Relaxed structures from a DFT study of these cases:
- H2 adsorbed on a full inhibitor layer of HCOOH (bound by HCOOH → CHO2* + ½ H2; 7.4 per nm²) on bare W(110)
- the reaction CHO2* + H2 → HCOOH + H* at a full inhibitor layer of HCOOH (bound by HCOOH → CHO2* + ½ H2; 7.4 per nm²) on bare W(110)

They can include metastable forms and reference structures, such as a clean host or a free molecule. Learned potentials proposed many of the starting structures, and made any amorphous part.

A slab (C11H13O22W84), relaxed in r2SCAN+rVV10 with the first 42 atoms held:
130
Lattice="12.9382 0 0 -5.9863 11.47 0 0 0 27.5" pbc="T T F"
W 3.862 0.273 6
W 11.586 0.819 6
W 6.373 1.365 6
W 1.159 1.912 6
W 8.883 2.458 6
W 3.669 3.004 6
W -1.545 3.55 6
W 6.179 4.096 6
W 0.965 4.643 6
W 8.69 5.189 6
W 3.476 5.735 6
W -1.738 6.281 6
W 5.986 6.827 6
W 0.772 7.374 6
W 8.497 7.92 6
W 3.283 8.466 6
W -1.931 9.012 6
W 5.793 9.558 6
W 0.579 10.104 6
W -4.635 10.651 6
W 3.09 11.197 6
W 0 0 8.235
W 7.724 0.546 8.235
W 2.51 1.092 8.235
W 10.235 1.639 8.235
W 5.021 2.185 8.235
W -0.193 2.731 8.235
W 7.531 3.277 8.235
W 2.317 3.823 8.235
W 10.042 4.37 8.235
W 4.828 4.916 8.235
W -0.386 5.462 8.235
W 7.338 6.008 8.235
W 2.124 6.554 8.235
W -3.09 7.101 8.235
W 4.635 7.647 8.235
W -0.579 8.193 8.235
W 7.145 8.739 8.235
W 1.931 9.285 8.235
W -3.283 9.832 8.235
W 4.441 10.378 8.235
W -0.772 10.924 8.235
W 3.862 0.266 10.46
W 11.59 0.823 10.464
W 6.361 1.357 10.466
W 1.16 1.908 10.467
W 8.885 2.458 10.459
W 3.661 3.003 10.461
W -1.542 3.548 10.466
W 6.181 4.096 10.467
W 0.961 4.646 10.465
W 8.696 5.189 10.46
W 3.474 5.734 10.459
W -1.74 6.286 10.465
W 5.994 6.827 10.457
W 0.769 7.373 10.466
W 8.495 7.929 10.466
W 3.292 8.463 10.461
W -1.926 9.019 10.465
W 5.788 9.564 10.463
W 0.58 10.098 10.47
W -4.631 10.653 10.469
W 3.082 11.197 10.461
W 5.029 2.166 12.647
W 12.914 0.042 12.673
W 7.74 0.519 12.654
W 2.484 1.092 12.687
W 10.204 1.678 12.67
W -0.235 2.741 12.681
W 7.518 3.289 12.658
W 2.358 3.813 12.669
W 9.999 4.379 12.67
W 4.845 4.91 12.654
W -0.346 5.46 12.675
W 7.321 6.023 12.66
W 2.158 6.515 12.667
W -3.069 7.095 12.666
W 4.635 7.672 12.668
W -0.56 8.163 12.688
W 7.146 8.724 12.665
W 1.94 9.289 12.668
W -3.288 9.85 12.683
W 4.442 10.364 12.665
W -0.796 10.929 12.756
O 7.983 0.579 14.72
O 9.962 1.612 14.744
O 5.243 2.254 14.728
O 7.286 3.15 14.739
O 2.427 3.597 14.748
O 9.935 4.613 14.748
O 5.065 5.037 14.736
O 7.108 5.942 14.74
O 2.403 6.578 14.74
O -3.125 6.843 14.742
O 4.384 7.618 14.746
O -0.307 8.247 14.748
O 7.373 8.784 14.746
O 1.713 9.2 14.727
O -3.515 9.674 14.749
O 4.68 10.455 14.741
O -0.681 10.929 14.708
O 2.488 1.366 14.753
O -0.27 2.987 14.753
O -0.313 5.222 14.751
O 6.689 11.437 14.751
C 8.964 1.094 15.317
C 2.484 2.483 15.335
C 6.278 2.656 15.319
C -0.293 4.106 15.335
C 6.078 5.517 15.321
C 9.844 5.729 15.328
C 3.39 7.099 15.324
C 0.692 8.754 15.325
C -4.528 9.201 15.329
C 5.682 10.946 15.327
C -1.117 11.224 15.917
H -2.205 11.352 15.965
H 8.947 1.088 16.411
H 2.533 2.484 16.428
H 6.304 2.562 16.408
H -0.294 4.106 16.429
H 6.056 5.564 16.415
H 9.792 5.73 16.421
H 3.384 7.104 16.418
H 0.682 8.809 16.416
H -4.506 9.155 16.422
H 5.674 10.945 16.422
H 3.2 9.834 16.856
O -0.388 11.322 16.88
H 3.119 9.868 17.596

A slab (C11H13O22W84), relaxed in r2SCAN+rVV10 with the first 42 atoms held:
130
Lattice="12.9382 0 0 -5.9863 11.47 0 0 0 27.5" pbc="T T F"
W 3.862 0.273 6
W 11.586 0.819 6
W 6.373 1.365 6
W 1.159 1.912 6
W 8.883 2.458 6
W 3.669 3.004 6
W -1.545 3.55 6
W 6.179 4.096 6
W 0.965 4.643 6
W 8.69 5.189 6
W 3.476 5.735 6
W -1.738 6.281 6
W 5.986 6.827 6
W 0.772 7.374 6
W 8.497 7.92 6
W 3.283 8.466 6
W -1.931 9.012 6
W 5.793 9.558 6
W 0.579 10.104 6
W -4.635 10.651 6
W 3.09 11.197 6
W 0 0 8.235
W 7.724 0.546 8.235
W 2.51 1.092 8.235
W 10.235 1.639 8.235
W 5.021 2.185 8.235
W -0.193 2.731 8.235
W 7.531 3.277 8.235
W 2.317 3.823 8.235
W 10.042 4.37 8.235
W 4.828 4.916 8.235
W -0.386 5.462 8.235
W 7.338 6.008 8.235
W 2.124 6.554 8.235
W -3.09 7.101 8.235
W 4.635 7.647 8.235
W -0.579 8.193 8.235
W 7.145 8.739 8.235
W 1.931 9.285 8.235
W -3.283 9.832 8.235
W 4.441 10.378 8.235
W -0.772 10.924 8.235
W 3.862 0.266 10.46
W 11.59 0.823 10.464
W 6.361 1.357 10.466
W 1.16 1.908 10.467
W 8.885 2.457 10.459
W 3.661 3.003 10.462
W -1.542 3.549 10.466
W 6.181 4.096 10.467
W 0.961 4.646 10.465
W 8.696 5.189 10.46
W 3.474 5.735 10.46
W -1.74 6.286 10.466
W 5.995 6.826 10.457
W 0.77 7.373 10.467
W 8.496 7.929 10.466
W 3.292 8.463 10.461
W -1.926 9.019 10.465
W 5.788 9.564 10.462
W 0.58 10.098 10.47
W -4.631 10.653 10.469
W 3.082 11.197 10.461
W 5.029 2.167 12.647
W 12.915 0.041 12.672
W 7.739 0.518 12.654
W 2.484 1.091 12.686
W 10.203 1.678 12.67
W -0.236 2.74 12.679
W 7.517 3.29 12.658
W 2.357 3.814 12.669
W 9.998 4.379 12.671
W 4.844 4.909 12.654
W -0.344 5.459 12.677
W 7.321 6.023 12.66
W 2.16 6.514 12.669
W -3.069 7.094 12.666
W 4.637 7.673 12.665
W -0.561 8.162 12.688
W 7.147 8.724 12.665
W 1.94 9.289 12.669
W -3.288 9.85 12.683
W 4.442 10.365 12.666
W -0.797 10.929 12.755
O 7.979 0.578 14.719
O 9.96 1.608 14.745
O 5.241 2.254 14.728
O 7.285 3.15 14.739
O 2.423 3.596 14.749
O 9.934 4.612 14.748
O 5.061 5.038 14.737
O 7.105 5.941 14.741
O 2.413 6.588 14.745
O -3.125 6.842 14.742
O 4.394 7.627 14.74
O -0.308 8.245 14.747
O 7.374 8.783 14.746
O 1.711 9.201 14.729
O -3.514 9.672 14.748
O 4.682 10.456 14.741
O -0.682 10.927 14.708
O 6.692 11.437 14.749
O 2.487 1.365 14.752
O -0.277 2.983 14.751
O -0.313 5.217 14.753
C 8.963 1.087 15.316
C 2.481 2.481 15.335
C 6.276 2.656 15.319
C -0.305 4.099 15.335
C 6.074 5.518 15.321
C 9.843 5.728 15.328
C 3.398 7.121 15.323
C 0.69 8.754 15.325
C -4.527 9.199 15.329
C 5.684 10.945 15.326
C -1.122 11.221 15.915
H -2.209 11.358 15.959
H 8.948 1.073 16.41
H 2.528 2.483 16.428
H 6.302 2.562 16.409
H -0.321 4.098 16.429
H 6.052 5.565 16.415
H 9.791 5.729 16.421
H 3.389 7.145 16.417
H 0.676 8.809 16.415
H -4.504 9.152 16.422
H 5.68 10.945 16.421
O -0.398 11.309 16.883
H 2.178 5.015 16.953
H 2.214 4.98 17.696

A slab (C11H11O22W84), relaxed in r2SCAN+rVV10 with the first 42 atoms held:
128
Lattice="12.9382 0 0 -5.9863 11.47 0 0 0 27.5" pbc="T T F"
W 3.862 0.273 6
W 11.586 0.819 6
W 6.373 1.365 6
W 1.159 1.912 6
W 8.883 2.458 6
W 3.669 3.004 6
W -1.545 3.55 6
W 6.179 4.096 6
W 0.965 4.643 6
W 8.69 5.189 6
W 3.476 5.735 6
W -1.738 6.281 6
W 5.986 6.827 6
W 0.772 7.374 6
W 8.497 7.92 6
W 3.283 8.466 6
W -1.931 9.012 6
W 5.793 9.558 6
W 0.579 10.104 6
W -4.635 10.651 6
W 3.09 11.197 6
W 0 0 8.235
W 7.724 0.546 8.235
W 2.51 1.092 8.235
W 10.235 1.639 8.235
W 5.021 2.185 8.235
W -0.193 2.731 8.235
W 7.531 3.277 8.235
W 2.317 3.823 8.235
W 10.042 4.37 8.235
W 4.828 4.916 8.235
W -0.386 5.462 8.235
W 7.338 6.008 8.235
W 2.124 6.554 8.235
W -3.09 7.101 8.235
W 4.635 7.647 8.235
W -0.579 8.193 8.235
W 7.145 8.739 8.235
W 1.931 9.285 8.235
W -3.283 9.832 8.235
W 4.441 10.378 8.235
W -0.772 10.924 8.235
W 3.864 0.266 10.461
W 11.589 0.823 10.465
W 6.362 1.356 10.467
W 1.161 1.908 10.467
W 8.886 2.457 10.458
W 3.662 3.002 10.463
W -1.541 3.548 10.466
W 6.181 4.097 10.466
W 0.963 4.644 10.466
W 8.697 5.19 10.458
W 3.474 5.734 10.46
W -1.74 6.284 10.463
W 5.994 6.829 10.458
W 0.771 7.372 10.466
W 8.493 7.929 10.464
W 3.29 8.465 10.464
W -1.926 9.019 10.46
W 5.785 9.565 10.464
W 0.579 10.098 10.475
W -4.632 10.654 10.467
W 3.079 11.196 10.465
W 5.035 2.166 12.646
W 7.524 3.293 12.648
W -0.023 0.044 12.669
W 7.732 0.516 12.659
W 2.49 1.088 12.688
W 10.201 1.679 12.666
W -0.233 2.739 12.683
W 2.362 3.804 12.676
W 10.002 4.382 12.672
W 4.846 4.911 12.652
W -0.344 5.453 12.676
W 7.322 6.028 12.658
W 2.16 6.511 12.666
W -3.071 7.093 12.662
W 4.634 7.678 12.669
W -0.56 8.157 12.673
W 7.143 8.726 12.671
W 1.933 9.293 12.681
W -3.293 9.848 12.672
W 4.436 10.365 12.672
W -0.792 10.925 12.769
O 7.969 0.59 14.747
O 9.956 1.617 14.744
O 5.255 2.293 14.729
O 7.303 3.187 14.73
O 9.942 4.62 14.749
O 5.068 5.053 14.735
O 7.109 5.962 14.737
O 2.407 6.572 14.741
O -3.122 6.849 14.734
O 4.383 7.621 14.747
O -0.321 8.19 14.732
O 7.383 8.796 14.749
O -3.512 9.69 14.711
O 4.682 10.463 14.747
O -0.832 10.924 14.708
O 6.693 11.444 14.746
O 2.539 1.333 14.751
O -0.266 2.983 14.755
O 2.435 3.565 14.753
O -0.303 5.217 14.75
O 1.683 9.179 14.752
C 8.964 1.103 15.325
C 2.516 2.447 15.336
C 6.278 2.735 15.31
C -0.283 4.102 15.336
C 6.076 5.547 15.318
C 9.852 5.739 15.325
C 3.392 7.099 15.324
C 0.678 8.667 15.327
C -4.508 9.225 15.317
C 5.69 10.95 15.327
C -0.823 11.087 16.01
H 5.866 0.408 16.316
H 8.966 1.103 16.421
H 2.567 2.445 16.429
H 6.28 2.728 16.406
H -0.28 4.104 16.43
H 6.047 5.613 16.411
H 9.806 5.746 16.418
H 3.385 7.104 16.419
H 0.673 8.64 16.419
H -4.462 9.199 16.409
H 5.694 10.945 16.422
O -1.458 10.44 16.809

A slab (C10H11O20W84), relaxed in r2SCAN+rVV10 with the first 42 atoms held:
125
Lattice="12.9382 0 0 -5.9863 11.47 0 0 0 27.5" pbc="T T F"
W 3.862 0.273 6
W 11.586 0.819 6
W 6.373 1.365 6
W 1.159 1.912 6
W 8.883 2.458 6
W 3.669 3.004 6
W -1.545 3.55 6
W 6.179 4.096 6
W 0.965 4.643 6
W 8.69 5.189 6
W 3.476 5.735 6
W -1.738 6.281 6
W 5.986 6.827 6
W 0.772 7.374 6
W 8.497 7.92 6
W 3.283 8.466 6
W -1.931 9.012 6
W 5.793 9.558 6
W 0.579 10.104 6
W -4.635 10.651 6
W 3.09 11.197 6
W 0 0 8.235
W 7.724 0.546 8.235
W 2.51 1.092 8.235
W 10.235 1.639 8.235
W 5.021 2.185 8.235
W -0.193 2.731 8.235
W 7.531 3.277 8.235
W 2.317 3.823 8.235
W 10.042 4.37 8.235
W 4.828 4.916 8.235
W -0.386 5.462 8.235
W 7.338 6.008 8.235
W 2.124 6.554 8.235
W -3.09 7.101 8.235
W 4.635 7.647 8.235
W -0.579 8.193 8.235
W 7.145 8.739 8.235
W 1.931 9.285 8.235
W -3.283 9.832 8.235
W 4.441 10.378 8.235
W -0.772 10.924 8.235
W 3.877 0.284 10.45
W -4.62 10.673 10.445
W 11.601 0.818 10.469
W 6.37 1.361 10.465
W 1.163 1.911 10.471
W 8.89 2.455 10.463
W 3.658 3.008 10.466
W -1.542 3.546 10.47
W 6.181 4.096 10.472
W 0.954 4.649 10.469
W 8.693 5.185 10.469
W 3.467 5.738 10.464
W -1.754 6.29 10.485
W 5.983 6.81 10.45
W 0.761 7.377 10.472
W 8.485 7.915 10.458
W 3.29 8.462 10.462
W -1.931 9.022 10.476
W 5.795 9.559 10.467
W 0.586 10.102 10.475
W 3.09 11.197 10.465
W 7.149 8.727 12.56
W -3.294 9.878 12.583
W 0.014 0 12.699
W 7.758 0.522 12.671
W 2.498 1.079 12.692
W 10.224 1.659 12.68
W 5.039 2.175 12.652
W -0.23 2.726 12.682
W 7.517 3.282 12.668
W 2.355 3.821 12.675
W 9.994 4.371 12.673
W 4.834 4.909 12.663
W -0.365 5.452 12.686
W 7.311 6.037 12.677
W 2.139 6.523 12.667
W -3.116 7.093 12.724
W 4.634 7.668 12.67
W -0.534 8.171 12.718
W 1.94 9.296 12.673
W 4.463 10.36 12.67
W -0.775 10.952 12.732
H -2.301 8.58 13.585
O 8 0.579 14.739
O 2.545 1.361 14.748
O 5.242 2.246 14.725
O 7.283 3.144 14.747
O 2.435 3.588 14.75
O 5.048 5.02 14.742
O 2.391 6.59 14.744
O 4.384 7.605 14.75
O 1.749 9.237 14.745
O -0.779 10.92 14.72
O 9.993 1.586 14.752
O -0.258 2.962 14.758
O 9.914 4.532 14.751
O -0.332 5.197 14.76
O 7.072 5.964 14.761
O -3.161 6.759 14.807
O -0.249 8.239 14.786
O 4.672 10.42 14.754
O 6.743 11.258 14.773
C 8.993 1.08 15.329
C 2.527 2.474 15.336
C 6.271 2.646 15.322
C -0.294 4.079 15.341
C 6.049 5.513 15.335
C 3.383 7.1 15.328
C 0.742 8.776 15.35
H -2.659 10.38 15.285
C 5.704 10.834 15.346
C 9.818 5.634 15.361
C -1.685 10.776 15.662
H 8.988 1.073 16.424
H 2.595 2.468 16.427
H 6.29 2.559 16.412
H -0.291 4.078 16.435
H 6.022 5.551 16.429
H 3.377 7.104 16.423
H 0.726 8.842 16.441
H 5.705 10.815 16.441
H 9.772 5.605 16.454
O -1.496 11.014 16.829

A slab (C11H11O22W84), relaxed in r2SCAN+rVV10 with the first 42 atoms held:
128
Lattice="12.9382 0 0 -5.9863 11.47 0 0 0 27.5" pbc="T T F"
W 3.862 0.273 6
W 11.586 0.819 6
W 6.373 1.365 6
W 1.159 1.912 6
W 8.883 2.458 6
W 3.669 3.004 6
W -1.545 3.55 6
W 6.179 4.096 6
W 0.965 4.643 6
W 8.69 5.189 6
W 3.476 5.735 6
W -1.738 6.281 6
W 5.986 6.827 6
W 0.772 7.374 6
W 8.497 7.92 6
W 3.283 8.466 6
W -1.931 9.012 6
W 5.793 9.558 6
W 0.579 10.104 6
W -4.635 10.651 6
W 3.09 11.197 6
W 0 0 8.235
W 7.724 0.546 8.235
W 2.51 1.092 8.235
W 10.235 1.639 8.235
W 5.021 2.185 8.235
W -0.193 2.731 8.235
W 7.531 3.277 8.235
W 2.317 3.823 8.235
W 10.042 4.37 8.235
W 4.828 4.916 8.235
W -0.386 5.462 8.235
W 7.338 6.008 8.235
W 2.124 6.554 8.235
W -3.09 7.101 8.235
W 4.635 7.647 8.235
W -0.579 8.193 8.235
W 7.145 8.739 8.235
W 1.931 9.285 8.235
W -3.283 9.832 8.235
W 4.441 10.378 8.235
W -0.772 10.924 8.235
W 3.862 0.266 10.46
W 11.59 0.823 10.464
W 6.361 1.356 10.466
W 1.16 1.908 10.467
W 8.885 2.457 10.459
W 3.661 3.003 10.461
W -1.542 3.548 10.467
W 6.181 4.096 10.467
W 0.961 4.646 10.465
W 8.696 5.189 10.46
W 3.474 5.734 10.46
W -1.74 6.286 10.465
W 5.994 6.827 10.457
W 0.77 7.373 10.467
W 8.495 7.929 10.466
W 3.292 8.463 10.461
W -1.926 9.019 10.464
W 5.788 9.564 10.463
W 0.58 10.098 10.47
W -4.631 10.653 10.469
W 3.082 11.197 10.461
W 5.029 2.166 12.647
W 12.914 0.041 12.672
W 7.74 0.518 12.654
W 2.484 1.092 12.686
W 10.203 1.677 12.671
W -0.235 2.741 12.681
W 7.518 3.289 12.658
W 2.358 3.813 12.67
W 9.999 4.379 12.67
W 4.845 4.909 12.654
W -0.346 5.46 12.675
W 7.322 6.023 12.66
W 2.158 6.514 12.667
W -3.07 7.094 12.666
W 4.635 7.672 12.667
W -0.561 8.163 12.687
W 7.146 8.724 12.666
W 1.939 9.289 12.67
W -3.288 9.85 12.683
W 4.443 10.364 12.667
W -0.797 10.929 12.756
O 7.98 0.577 14.719
O 9.961 1.607 14.746
O 5.242 2.254 14.728
O 7.287 3.149 14.739
O 2.428 3.597 14.749
O 9.936 4.613 14.748
O 5.066 5.035 14.736
O 7.108 5.941 14.74
O 2.403 6.582 14.741
O -3.125 6.843 14.742
O 4.387 7.616 14.744
O -0.31 8.246 14.747
O 7.374 8.783 14.746
O 1.711 9.2 14.729
O -3.515 9.673 14.748
O 4.682 10.454 14.741
O -0.684 10.929 14.708
O 2.488 1.365 14.753
O -0.269 2.99 14.754
O -0.31 5.224 14.75
O 6.692 11.435 14.75
C 8.963 1.086 15.317
C 2.485 2.482 15.335
C 6.278 2.655 15.318
C -0.289 4.108 15.335
C 6.078 5.515 15.32
C 9.844 5.729 15.328
C 3.391 7.104 15.323
C 0.689 8.754 15.324
C -4.526 9.199 15.329
C 5.686 10.94 15.326
C -1.122 11.225 15.916
H -2.211 11.348 15.963
H 8.948 1.072 16.411
H 2.534 2.483 16.428
H 6.303 2.561 16.408
H -0.288 4.111 16.429
H 6.057 5.562 16.414
H 9.792 5.73 16.421
H 3.382 7.115 16.417
H 0.675 8.809 16.415
H -4.504 9.153 16.422
H 5.682 10.934 16.421
O -0.396 11.328 16.88

A slab (C10H11O20W84), relaxed in r2SCAN+rVV10 with the first 42 atoms held:
125
Lattice="12.9382 0 0 -5.9863 11.47 0 0 0 27.5" pbc="T T F"
W 3.862 0.273 6
W 11.586 0.819 6
W 6.373 1.365 6
W 1.159 1.912 6
W 8.883 2.458 6
W 3.669 3.004 6
W -1.545 3.55 6
W 6.179 4.096 6
W 0.965 4.643 6
W 8.69 5.189 6
W 3.476 5.735 6
W -1.738 6.281 6
W 5.986 6.827 6
W 0.772 7.374 6
W 8.497 7.92 6
W 3.283 8.466 6
W -1.931 9.012 6
W 5.793 9.558 6
W 0.579 10.104 6
W -4.635 10.651 6
W 3.09 11.197 6
W 0 0 8.235
W 7.724 0.546 8.235
W 2.51 1.092 8.235
W 10.235 1.639 8.235
W 5.021 2.185 8.235
W -0.193 2.731 8.235
W 7.531 3.277 8.235
W 2.317 3.823 8.235
W 10.042 4.37 8.235
W 4.828 4.916 8.235
W -0.386 5.462 8.235
W 7.338 6.008 8.235
W 2.124 6.554 8.235
W -3.09 7.101 8.235
W 4.635 7.647 8.235
W -0.579 8.193 8.235
W 7.145 8.739 8.235
W 1.931 9.285 8.235
W -3.283 9.832 8.235
W 4.441 10.378 8.235
W -0.772 10.924 8.235
W 5.771 9.542 10.437
W 3.861 0.274 10.469
W 11.603 0.837 10.451
W 6.366 1.359 10.47
W 1.172 1.923 10.47
W 8.898 2.456 10.467
W 3.668 3.007 10.469
W -1.536 3.549 10.477
W 6.189 4.098 10.474
W 0.962 4.647 10.474
W 8.701 5.188 10.466
W 3.477 5.738 10.464
W -1.742 6.288 10.468
W 5.994 6.825 10.467
W 0.765 7.378 10.47
W 8.486 7.929 10.472
W 3.276 8.447 10.45
W -1.934 9.025 10.466
W 0.575 10.099 10.47
W -4.639 10.655 10.472
W 3.085 11.192 10.46
W 4.44 10.377 12.542
W 6.911 11.462 12.559
W 7.744 0.515 12.65
W 2.518 1.11 12.712
W 10.231 1.632 12.707
W 5.044 2.171 12.655
W -0.232 2.753 12.721
W 7.549 3.293 12.665
W 2.375 3.834 12.671
W 10.018 4.364 12.678
W 4.857 4.921 12.666
W -0.341 5.466 12.673
W 7.325 6.031 12.669
W 2.161 6.532 12.681
W -3.078 7.097 12.67
W 4.623 7.689 12.68
W -0.57 8.18 12.689
W 7.115 8.764 12.698
W 1.926 9.288 12.677
W -3.295 9.849 12.683
W -0.806 10.932 12.76
H 0.706 1.281 13.624
O 7.942 0.549 14.723
O 5.29 2.274 14.73
O 7.337 3.159 14.745
O 5.078 5.057 14.744
O -3.129 6.841 14.745
O 1.698 9.2 14.738
O -0.7 10.942 14.712
O 2.641 1.414 14.805
O 10.006 1.395 14.776
O -0.261 3.064 14.81
O 2.471 3.643 14.76
O 9.963 4.611 14.757
O -0.293 5.296 14.751
O 7.116 5.97 14.751
O 2.41 6.593 14.751
O 4.376 7.66 14.766
O -0.327 8.257 14.75
O 7.345 8.927 14.772
O -3.495 9.695 14.757
C 8.963 0.956 15.336
C 6.326 2.67 15.324
C 6.087 5.541 15.332
C 9.859 5.729 15.333
C 3.386 7.129 15.34
C 0.675 8.753 15.332
C -4.529 9.286 15.348
C 2.599 2.542 15.36
C -0.27 4.194 15.362
C -1.082 11.215 15.941
H -2.169 11.314 16.043
H 8.948 0.911 16.429
H 6.349 2.575 16.414
H 6.062 5.59 16.426
H 9.81 5.732 16.426
H 3.372 7.138 16.434
H 0.663 8.798 16.423
H -4.51 9.253 16.442
H 2.679 2.568 16.452
H -0.257 4.224 16.457
O -0.313 11.323 16.873
